Calculated properties

| formula | space group | system | theory | remark | result |
|---|---|---|---|---|---|
| iPrOH adsorbed on bare Ta(110) | - | non-dissociative adsorption, θ = 0.81 nm⁻² | r²SCAN+rVV10 | at best metastable, as a reacted form is lower in r2SCAN+rVV10 | surface preparation energy (distortion to the adsorption geometry) 0.11 eV; adsorbate distortion energy 0.11 eV; interaction energy between the deformed adsorbate and the deformed surface -1.57 eV; non-local van der Waals contribution to the adsorption energy -0.37 eV |
| Si dangling bond back-bonded to three O atoms near the interface of SiO2 on Si0.75Ge0.25(110) strained to Si | - | 4.3 Å into the amorphous SiO2 from interface 2, total charge 0, reaction: Si• + NH3 → Si-NH2 + H | HSE06 + transition-state theory with a kT/h prefactor | one path at one site in one model; the bonds that change differ from those named; an end point may not be fully relaxed; the products have a lower arrangement; not checked against measurements | log10 of the reverse-reaction rate per second with zero-point vibrational energy correction, 125 °C 7.8; log10 of the reverse-reaction rate per second with zero-point vibrational energy correction, 400 °C 10.1 |
| gaseous AlMe2(OiPr) | - | - | PBE0-D3(BJ) | - | permanent dipole moment 0.89 D; energy of the highest occupied molecular orbital -7.51 eV; theoretical HOMO/LUMO gap, ΔE_H-L 7.06 eV; ZPE 444.2 kJ mol⁻¹; standard absolute molar entropy, 298 K 440 J/(mol K); harmonic frequency of the strongest IR band 1202 cm^-1 |
| pristine RuAl(110) | - | surface Al atom (bonded to 6 Ru and 4 Al, and to Ga of the adsorbate; 0.1 Å below the adsorbate-free surface's top heavy atom; one of 2 alike) beside reacted GaEt3 (split into C2H5Ga (on Al and Ru) and 2 × C2H5 (on Ru)), adsorbed at a surface density of 1.00 × 10¹⁴ per cm² | PBEsol ΔSCF on r²SCAN+rVV10 geometries | its lab check passed, but had no case like this; its calibration, in a metal, may not carry over; other products may be lower | Al 2p3/2 core-electron binding energy (CEBE) from E_F on a scale anchored to one measured line 72.38 eV |
| third intermediate in the aqueous cleavage of the Si-Sn bond of SiF3-SnH3 (a cluster model of SiGeSn) by HF2⁻ | - | 3 further explicit waters, etchant at 1 mol/L, associative path; at this point: with the bond broken and a new group on the center | B3LYP-D4/C-PCM | - | internuclear distance of the scissile Si–Sn bond to the leaving group 4.902 angstrom |
| clean (001) surface of monoclinic HfO2 | - | ordered monolayer of the phosphonic acid C12H11O3P (R-PO(OH)2 → RPO3H* + H*, R = biphenyl-4-yl, H* on a surface anion) | rev-vdW-DF2 | this kind of calculation missed its lab check; at one density or more, includes a rearrangement of the surface; at one density or more, protons moved, so the layer isn't quite the equation's product | grafting density σ with the lower energy per molecule (tested at 2.53 and 3.79) 2.53 molecules/nm² |
| one Ru atom on free-standing monolayer h-BN with a four-atom hole (one N and its three neighbours) | - | where it lands, in a periodic sheet of 68 atoms | HSE06+rVV10 on r²SCAN+rVV10 geometries | - | HOMO energy referenced to vacuum at the atom-bearing face -6.36 eV; E_LUMO − E_vac (atom side) -5.11 eV |
| gaseous SiHFCl2⁻ | - | doublet, anion of: dichlorofluorosilane | ωB97X-D3(BJ) | - | ZPVE 0.359 eV; lowest harmonic frequency 140 cm^-1; highest harmonic vibrational frequency 2158 cm^-1 |
| α-Al2O3(0001) (hydroxylated, bridging OH: 15.3 nm⁻²) | - | band of the rock of CH3 bonded to N (mixed with the antisymmetric deformation of CH3 bonded to N; the highest in wavenumber of 3 such; one mode per cell) at the reacting site after the step O-H* + SiMe2(NMe2)2 → O-SiMe2(NMe2)* + HNMe2, cell covering 1.4 square nanometres | rev-vdW-DF2 | such values missed their lab check in r2SCAN+rVV10; the product may have lower forms | harmonic normal-mode frequency 1252 cm^-1 |
| SiH2* → SiH* + H* on Ni(111) | - | - | RPBE//rev-vdW-DF2 | not checked against measurements | ΔE_r (each adsorbed species calculated separately) -0.28 eV |
| the gas-phase dissociation Pt(MeCp)Me3⁺ → Pt(MeCp)Me2⁺ + CH3 | - | - | ωB97M-V//ωB97X-D3(BJ) | not checked against measurements | 0 K dissociation energy 1.41 eV |
| decomposition of adsorbed SiCl3I to adsorbed SiCl3 and adsorbed I on silicon-terminated HfSi(210) (indexed with b < c < a) | - | - | rev-vdW-DF2 | this method missed its lab check; an adsorbate has partly split; the barrier may be too low, as DFT didn't follow the whole path; it probably has a faster way to split | intrinsic activation energy of the surface step, from the adsorbed reactant 0.14 eV |
| Gd-doped tetragonal (P42/nmc) HfO2 with Gd on 12.5% of cation sites and compensating vacancies on 3.12% of O sites | - | polar-phase (111) in-plane lattice, ε_∥ = -2%, this phase in its lowest-energy epitaxial orientation, single quasirandom Hf28Gd4O62 supercell | HSE06 on r²SCAN+rVV10 geometries | not checked against measurements; the tetragonal cell is distorted, and is tetragonal only on average; 4f levels left out | theoretical VBM–CBM gap (counting any defect levels) 6.03 eV |
| a parallel bilayer of H-MoTe2 sliding from AbA BcB to AbA CaC stacking | - | at -1% biaxial strain, sites lettered from the bottom, anions in capitals | HSE06-D3(BJ) on r²SCAN+rVV10 geometries | not checked against measurements | change in the electrostatic potential jump, upper minus lower vacuum 92.9 mV; switchable P_2D (half the absolute change in vertical dipole per area) 0.411 pC/m |
| amorphous In-Ga-Zn-O (In:Ga:Zn = 4:2:3) | - | Zn atom (with a share of the trapped electrons; neighbours O at 1.94, 2.11 and 2.11 Å; nearest metal Ga at 2.46 Å; 4.82 Å from the defect) at interstitial H (charge -1; as a hydroxyl; nearest metals In at 2.3 Å, In at 2.5 Å, Zn at 2.5 Å, In at 2.6 Å and In at 2.8 Å) | HSE06 on r²SCAN geometries | such values missed their lab check; a learned potential made the glass; metals trap two of the electrons, and in HSE06 such forms are almost never as stable as charge +1; the sign means little, as η is near 1 | electric quadrupole interaction constant C_Q(⁶⁷Zn) -23.1 MHz; η (EFG) 0.88 |
| ordered Hf0.5Zr0.5O2 | #7 | diffusion of interstitial Cr, an ordered alloy, path: the lowest for long-range travel along one line, charge 0 | r2SCAN meta-GGA | a change of spin could lower the barrier; a rival form or path lies close; the supercell may bias an open shell's anisotropy; not checked against measurements | activation energy for migration under hydrostatic strain, volume change -1.5% 2.599 eV; activation energy for migration under hydrostatic strain, volume change +1.5% 2.363 eV; migration energy at -2% biaxial strain in the (001) plane 2.817 eV; migration energy at +2% biaxial strain in the (001) plane 2.076 eV; migration energy at -1% strain under uniaxial stress along [100] 2.583 eV; migration energy at +1% strain under uniaxial stress along [100] 2.370 eV |
| amorphous In2O3 | - | O atom (bonded to 4 In; to 3 In without the defect; 3.79 Å from the defect) at interstitial H (charge -1; as a hydroxyl; nearest metals In at 2.6 Å, In at 2.7 Å, In at 2.8 Å, In at 2.9 Å and In at 2.9 Å) | r2SCAN meta-GGA | such values missed their lab check; a learned potential made the glass; it may ionize in a larger cell; metals trap two of the electrons, and in HSE06 such forms are almost never as stable as charge +1; includes a lasting rearrangement of the glass | ¹⁷O quadrupolar coupling constant C_Q -1.48 MHz; η (EFG) 0.70 |
| gas-phase dissociative electron attachment e⁻ + SnMe2(OH) → SnMe(OH) + CH3⁻ | - | - | r²SCAN-D4//ωB97X-D3(BJ) | not checked against measurements | E_th (thermochemical, 0 K) 1.33 eV |
| wurtzite GaN co-doped with Zn (25% of cation sites) and Ti (25% of cation sites) | - | σ = 0, single SQS configuration, Ga24Zn12Ti12N48 | HSE06 hybrid DFT | not checked against measurements | a 3.233 angstrom; c lattice parameter 5.190 angstrom |
| MgF2(110) | - | reaction Mg* + 2 F* + 2 SiCl4(g) → Mg vacancy + MgCl2(g) + 2 SiFCl3(g) at a top Mg atom (originally bonded to 5 F), 1.58 nm² cell | rev-vdW-DF2//r²SCAN+rVV10 | r2SCAN+rVV10 missed its lab check on which materials etch | overall reaction energy per atom removed 4.19 eV |
| dissociative electron attachment to gas-phase BBr3(THF) yielding Br⁻ and BBr2(THF) | - | thf: tetrahydrofuran | ωB97M-V//ωB97X-D3(BJ) | not checked against measurements | E_th (thermochemical, 0 K) 0.97 eV |
| Mo (molybdenum) | #229 | Au(Mo) | LAK + defect scattering theory | - | Δρ_0/c in the dilute limit 7.40 μΩ cm per at.% |
| amorphous SiO2 with 4.1 OH per nm² | - | reaction O-H* + HfCp(OMe)3 → O-Hf(OMe)3* + CpH (HfCp(OMe)3 = (cyclopentadienyl)trimethoxohafnium), 1.45 nm² cell | optB88-vdW//r²SCAN+rVV10 | not checked against measurements; one patch of a glass that a learned potential made; the reference surface relaxed to a lower form; the slab has a lower form | reaction energy before product desorption, relative to the separated reactants -1.92 eV; reaction energy including product desorption, relative to the separated reactants -1.01 eV; energy required to desorb the gaseous product 0.91 eV |
| clean Ru(0001) surface | - | reaction Hf(NMe2)4 → C8H23HfN4* + H* (by C-H scission; Hf(NMe2)4 = tetrakis(dimethylamido)hafnium) at a full inhibitor layer of CF3COOH (bound by CF3COOH → C2O2F3* + ½ H2; 6.3 per nm²), less one molecule per cell,, supercell area 1.57 nm², p_gas = 10 Pa | transition-state theory on rev-vdW-DF2//r²SCAN+rVV10 | not checked against measurements; with estimated vibrations | log10(k_rev/s⁻¹) at 250 °C 0.8; log10 γ (γ = reaction probability per collision) at 250 °C -15.7 |